DFT results

SrPdZn3 in Cmcm
functional: r2SCAN meta-GGA
V/N: 20 A^3/atom

CaLa3Pd4 in No. 229
functional: r2SCAN meta-GGA
V/N: 24 A^3/atom

NpRb4S8Tb3 in No. 166
functional: r2SCAN+rVV10
V/N: 28 A^3/atom

CrNiV2 in No. 123
functional: r2SCAN meta-GGA
V/N: 12 A^3/atom

CaMgAgSn2 in I-4m2
functional: r2SCAN meta-GGA
V/N: 25 A^3/atom

SrYMnS4 in P-1
functional: r2SCAN meta-GGA
V/N: 23 A^3/atom

K4CdP2 in R-3m
functional: r2SCAN+rVV10
V/N: 35 A^3/atom

BaPRbS4 in No. 62
functional: r2SCAN+rVV10
V/N: 28 A^3/atom

C2GaNiV4 in No. 187
functional: r2SCAN meta-GGA
V/N: 11 A^3/atom

GePt5Sb in No. 123
functional: r2SCAN meta-GGA
V/N: 17 A^3/atom

NaTe2Tl3 in No. 12
functional: r2SCAN+rVV10
V/N: 36 A^3/atom

GaHfMn in No. 38
functional: r2SCAN meta-GGA
V/N: 16 A^3/atom

FrTiTe2 in C2/c
functional: r2SCAN+rVV10
V/N: 42 A^3/atom

Cu2PdF6 in C2/c
functional: r2SCAN meta-GGA
V/N: 13 A^3/atom

CrPdPt6 in P4/mmm
functional: r2SCAN meta-GGA
V/N: 15 A^3/atom

CrV2W in No. 225
functional: r2SCAN meta-GGA
V/N: 14 A^3/atom